Computed values

Task: estimate the HSE06@PBE result for monoclinic HfSSe (C2/m).
Answer: calculated minimum direct band gap 1.231 eV

Task: estimate the DFT (r2SCAN) result for a neutral H interstitial in Pt (Fm-3m) (27-atom cell, from the pure elements).
Answer: ΔE_f 0.72 eV